tetragonal Zn<sub>2</sub>SSe (I-42m, No. 121)
functional: r2SCAN
remark: doubtful: it includes the strain energy of another functional's geometry
energy difference ΔE with respect to the P-4m2 arrangement having 33% dissimilar-atom pairs: -0.557 meV/atom